Formula	Space group	Theory	Result
W2MnNaO8	P-1	r2SCAN meta-GGA	free energy of adsorbed OH 1.10 eV; overpotential of oxygen evolution 0.51 V; free energy of the step from OH to O 1.74 eV; distance from 1.6 eV of the free energy of the step from OH to O 0.14 eV
VTiO4	C2/m	r2SCAN+U	free energy of adsorbed OH 0.54 eV; overpotential of oxygen evolution 1.00 V; free energy of the step from OH to O 1.25 eV; distance from 1.6 eV of the free energy of the step from OH to O 0.35 eV
stannous tungstate (SnWO4)	Pnna	r2SCAN meta-GGA	free energy of adsorbed OH 1.44 eV; overpotential of oxygen evolution 1.96 V; free energy of the step from OH to O 0.45 eV; distance from 1.6 eV of the free energy of the step from OH to O 1.15 eV
TiMn2NiO6	R-3	r2SCAN+U	free energy of adsorbed OH 0.82 eV; overpotential of oxygen evolution 0.53 V; free energy of the step from OH to O 1.76 eV